Calculated properties

Crystal, Symmetry, System, Functional, Remark, Result
isolated Co⁰–Pb⁰ atom pair, -, "unrestricted formalism, lowest electronic state obtained", scalar-relativistic r2SCAN, -, expectation value of S² (1.4 Å apart) 0.90; expectation value of S² (1.5 Å apart) 0.82; expectation value of S² (1.6 Å apart) 0.75; expectation value of S² (1.8 Å apart) 1.14; expectation value of S² (2 Å apart) 1.43; expectation value of S² (2.2 Å apart) 1.71
alpha-Al2O3, R-3c, "Ru on Al's site, net spin 1 μB at charge -2 and 2 μB at charge -3, in a metastable form at charge -2", DFT-HSE06, one charge is never the lowest (negative U); such values missed their lab check, "relaxation energy (charge -2, from the geometry of charge -3) 1.84 eV; Huang Rhys factor (charge -2, from the geometry of charge -3) 52; effective phonon energy (charge -2, along the -2/-3 configuration coordinate) 30 meV; relaxation energy (charge -3, from the geometry of charge -2) 1.91 eV; Huang Rhys factor (charge -3, from the geometry of charge -2) 57; effective phonon energy (charge -3, along the -2/-3 configuration coordinate) 28 meV"
amorphous In2O3, -, "O atom (bonded to 4 In; to 3 In without the defect; 3.56 Å from the defect) at interstitial H (charge -1; as a hydroxyl; nearest metals In at 2.7 Å, In at 2.9 Å, In at 2.9 Å, In at 3.0 Å and In at 3.2 Å)", DFT-r2SCAN, "such values missed their lab check; a learned potential made the glass; the structure isn't a minimum in HSE06; it may ionize in a larger cell; metals trap two of the electrons, and in HSE06 such forms are almost never as stable as charge +1; includes a lasting rearrangement of the glass", quadrupole coupling C_Q of ¹⁷O -2.07 MHz; field-gradient asymmetry η 0.89
β-Ga2O3, -, "H_i–H_i center, charge 0, atom: O with 3 Ga at 1.83 to 1.94 Å, 1.9 Å from the defect", PBEsol ΔSCF on r2SCAN geometries, such values missed their lab check, core-level O 1s binding-energy shift (relative to the same site in the perfect crystal) -0.09 eV; core-level O 1s binding-energy shift (relative to the mean over O's sites in the perfect crystal) -0.31 eV
wurtzite BeO, P63mc, "interstitial Ni, in the growth that favours it most, with chemical potentials relative to the elements of 0 eV for Ni", r2SCAN with HSE06 band edges, a lower state may be missing; the defect may not keep this charge in a larger cell; an unsure finite-size correction; not checked against measurements, formation energy with Fermi level at valence band top (charge +4) 0.04 eV
H-passivated Si(111) with a single H on every outermost Si atom, -, "reaction Si-H* + AlMe3 → Si-AlMe2* + CH4 (ligand exchange on a hydrogen-ended surface), 1.15 nm² surface cell", transition-state theory on rev-vdW-DF2//r2SCAN+rVV10, not checked against measurements, "log10 of the rate of crossing the barrier in s⁻¹ (from the gas at 1 Torr, per free site, 100 °C) -7.2; log10 of the rate of crossing the barrier in s⁻¹ (from the gas at 1 Torr, per free site, 200 °C) -5.7; log10 of the rate of crossing the barrier in s⁻¹ (from the gas at 1 Torr, per free site, 300 °C) -4.6; log10 of the rate of crossing the barrier in s⁻¹ (from the gas at 1 Torr, per free site, 400 °C) -3.9; log10 of the rate constant of crossing the barrier in s⁻¹ (from the adsorbed state, 100 °C) -1.1; log10 of the rate constant of crossing the barrier in s⁻¹ (from the adsorbed state, 200 °C) 1.6"
O vacancy with added N near the amorphous HfO2/amorphous In2O3 interface, -, "z = 0.0 Å into amorphous HfO2, with z = 0 at interface 1", DFT-HSE06, one site in one model; includes a wider rearrangement of the stack; this method missed its lab check, transition level above valence band of amorphous In2O3 (+4/+3) 1.57 eV; transition level above valence band of amorphous In2O3 (+3/-1) 1.83 eV
interstitial C near the interface of SiO2 on 4H-SiC(1-100), -, "0.1 Å into the amorphous SiO2 from interface 1, bonded to 1 C + 1 O + 1 Si at charge +2, bonded to 1 C + 3 Si at charge -2", HISS, one site in one model; includes a wider rearrangement of the stack; the same calculation in HSE06 missed its lab check, effective correlation energy U (charge +1) 0.03 eV; effective correlation energy U (charge 0) 1.97 eV; effective correlation energy U (charge -1) 0.73 eV
the reaction HfNCl2* → HfCl2* + N* on Hf/N-terminated HfN(100), -, -, rev-vdW-DF2, this method missed its lab check; the program warned about an electronic state, activation barrier from the adsorbed reactant 3.09 eV
gaseous ReI4, -, name: rhenium tetraiodide, ωB97M-V//ωB97X-D3(BJ), -, ground-state spin multiplicity 4
Cu, "Fm-3m, cubic", P_i diffusion, r2SCAN+rVV10 on rescaled r2SCAN geometries, not checked against measurements, migration barrier for diffusion in three dimensions (without zero-point energy) 0.65 eV; migration barrier for diffusion in three dimensions (with zero-point energy from r2SCAN) 0.63 eV
"zinc-blende ZnS(110), with one H2S for each top Zn, a third of them split into SH and H", -, "reaction S-H* + SiMe3(NMe2) → S-SiMe3* + HNMe2 (first ligand exchange), surface cell area 1.22 nm²", r2SCAN+rVV10, the reference surface relaxed to a lower form; the saddle covers only a later part of the step, H-N distance at the transition state (a bond that the reaction forms) 1.03 Å; Si-S distance at the transition state (a bond that the reaction forms) 2.61 Å; S-H distance at the transition state (a bond that the reaction breaks) 2.22 Å; Si-N distance at the transition state (a bond that the reaction breaks) 2.27 Å; lower bound on the transition state's imaginary frequency 101 cm-1
isolated F⁰–Ca⁰ atom pair, -, "lowest-energy state found, with respect to the isolated atoms", scalar-relativistic CCSD(T), not checked against measurements, interaction energy (0.125 Å apart) 9161.6 eV; interaction energy (0.15 Å apart) 6730.5 eV; interaction energy (0.2 Å apart) 3926.3 eV; interaction energy (0.25 Å apart) 2456.9 eV; interaction energy (0.3 Å apart) 1634.8 eV; interaction energy (0.35 Å apart) 1149.4 eV
"methylated a-SiO2 representing SiOCH, with surface densities of 2.8 nm⁻² for Si-CH3 and 1.4 nm⁻² for OH", -, "bis(cyclopentadienyl)dihydridomolybdenum adsorbed, 1.45 nm² surface unit cell", transition-state theory on optB88-vdW//r2SCAN+rVV10, not checked against measurements; one patch of a glass that a learned potential made; the slab may have a lower form, Arrhenius activation energy of molecular desorption (250 °C) 0.92 eV; log10 of the rate constant of molecular desorption in s⁻¹ (150 °C) 6.2; log10 of the rate constant of molecular desorption in s⁻¹ (250 °C) 8.3; log10 of the rate constant of molecular desorption in s⁻¹ (350 °C) 9.7; log10 of the rate constant of molecular desorption in s⁻¹ (450 °C) 10.7
an O vacancy with added 2 H near the interface of monoclinic HfO2(001) on amorphous SiO2, -, 0.5 Å into the monoclinic HfO2 from interface 2, HISS, one site in one model; includes a wider rearrangement of the stack; not checked against measurements, binding energy (positive if bound) relative to 2 free H atoms (charge +1 before and after) 5.08 eV; binding energy (positive if bound) relative to 2 free H atoms (charge 0 before and after) 6.70 eV; binding energy (positive if bound) relative to 2 free H atoms (Fermi level at the CBM of monoclinic HfO2) 6.05 eV
surface reaction Al(N(CH3)2)2(ads) → Al(N(CH3)2)(ads) + N(CH3)2(ads) on Al3Sc(111) with Al/Sc termination, -, -, optB88-vdW//rev-vdW-DF2, this method puts whole depositions too far uphill, reaction energy (each species adsorbed separately) 0.43 eV
amorphous oxide with a metal composition of In:Ga:Zn = 1:3:2, -, "Ga atom (bonded to 4 O; 2.95 Å from the defect) at interstitial H (charge +1; as a hydroxyl; nearest metals Ga at 2.4 Å, Zn at 2.5 Å, Zn at 2.8 Å, Zn at 2.9 Å and Zn at 2.9 Å)", LAK on r2SCAN geometries, such values missed their lab check; a learned potential made the glass, quadrupole coupling C_Q of ⁷¹Ga 25.8 MHz
TaBe3, "R-3m, rhombohedral", r²SCAN geometry, DFT-PBEsol, -, ballistic conductance per area (across the (0001) plane) 0.364 ×10¹⁵ S/m²; ballistic conductance per area (across the (10-10) plane) 0.417 ×10¹⁵ S/m²; ballistic conductance per area (across the (11-20) plane) 0.412 ×10¹⁵ S/m²; ballistic conductance per area (across the (10-11) plane) 0.416 ×10¹⁵ S/m²
atomic Al(ads) on the Al/Zr-terminated (111) plane of CrB-type ZrAl, -, "lowest-energy termination, no surface reconstruction", DFT-PBEsol, not checked against measurements, "effective formation energy (against the bulk, stoichiometric crystal at 300 °C) 0.60 eV"
protolytic elimination of HCl from Al(CH3)2Cl + CH3OH to form Al(CH3O)(CH3)2 in the gas phase, -, -, collision-limit rate theory on r2SCAN-D4//ωB97X-D3(BJ), "the same calculation in ωB97M-V missed its lab check on rates; no saddle was found, and the real rate may be far lower", "log10 of an upper bound on the rate constant in cm³ molecule⁻¹ s⁻¹ (100 °C, high-pressure limit) -14.2; log10 of an upper bound on the rate constant in cm³ molecule⁻¹ s⁻¹ (200 °C, high-pressure limit) -13.3; log10 of an upper bound on the rate constant in cm³ molecule⁻¹ s⁻¹ (300 °C, high-pressure limit) -12.8; log10 of an upper bound on the rate constant in cm³ molecule⁻¹ s⁻¹ (400 °C, high-pressure limit) -12.3"
one copper adatom on a 1×1 commensurate silver overlayer two atomic layers thick on Mo(110), -, -, transition-state theory on r2SCAN+rVV10, not checked against measurements; probably depends on the cell's size; the added element's arrangement is assumed, rate per path of hopping in the easiest direction (25 °C) 1.8e+07 s⁻¹; rate per path of hopping in the easiest direction (100 °C) 2e+08 s⁻¹; rate per path of hopping in the easiest direction (250 °C) 3.2e+09 s⁻¹; rate per path of hopping in the easiest direction (400 °C) 1.5e+10 s⁻¹
H_O in a-InZnO (In:Zn = 1:2), -, "q = +1, d(H–Zn) = 1.75, 2.06 Å, d(H–In) = 2.13 Å, nearest H···O = 2.77 Å", DFT-r2SCAN, a learned potential made the glass; this method's wavenumbers just missed their lab check, highest harmonic wavenumber of H 1144 cm-1; Bader charge of H -0.48 e
the second transition state in the aqueous cleavage of the Si-O bond of SiF3-OSi(OH)3 (a cluster model of SiO2) by NH2OH (by its O), -, "3 further explicit waters, etchant at 1 mol/L, associative path; at this point: Si-O forms", ωB97M-V/SMD//B3LYP-D4, -, Si-O Wiberg bond order (bond to the leaving group) 0.64; intrinsic atomic orbital charge on the central Si 2.00 e; intrinsic atomic orbital charge on the leaving O -1.03 e; Si-O Wiberg bond order (forming bond) 0.07
"extra Ba atom in organosilicate glass (SiCOH), CH2 bridge fraction 25%", -, E_F at midgap, r2SCAN+rVV10 on r2SCAN geometries, not checked against measurements; the glass is a bond-switching model, most stable charge state 2 e